r2SCAN run on ScMo2SiS7 (P312) finished: density = 3.45 g/cm³, cohesive energy = 4.85 eV/atom
r2SCAN run on Li5Lu3HfPt12Be51 (Pmm2) finished: volume = 10.0 Å³ per atom
AMSET without the carriers' screening of phonons (r2SCAN's bands fitted to HSE06's, with spin-orbit coupling) run on Ga5Sb4P (I-4), temperature: 900, bands: hse06, carriers: electrons, doping: 19 finished: rate at which polar phonons scatter electrons in the pure crystal at 900 K = 15.1 per ps, Seebeck coefficient with 10¹⁹ electrons per cm³ at 900 K by AMSET = -329 μV/K
r2SCAN run on LuMgZn2 (Fm-3m), (211)-oriented surface finished: work function = 3.66 eV
r2SCAN+U+rVV10 run on Cu(BF4)F (P2_1/c) finished: lead of parallel spins over the best other order = -11 meV per magnetic atom
r2SCAN run on HfZrO (Cmmm) finished: volume = 15.7 Å³ per atom
Boltzmann equation in r2SCAN run on CF-type CaAl2O4 finished: share of the lattice thermal conductivity that is tunnelling between modes at 300 K by the Boltzmann equation in r2SCAN = 5.42 %, ratio of the best direction's lattice thermal conductivity to the worst's at 300 K by the Boltzmann equation in r2SCAN = 2.29, lattice thermal conductivity in its worst direction at 300 K by the Boltzmann equation in r2SCAN = 9.70 W/(m K), mean width of the phonons, as a share of their frequency, at 300 K by the Boltzmann equation in r2SCAN = 1.01 %, mean lattice thermal conductivity at 300 K by the Boltzmann equation in r2SCAN = 14.17 W/(m K)
the bands' velocities (r2SCAN, with PBEsol's spin-orbit correction) run on ScGeTe (P4/nmm), spin-orbit: if heavy finished: plasma energy in r2SCAN = 5.16 eV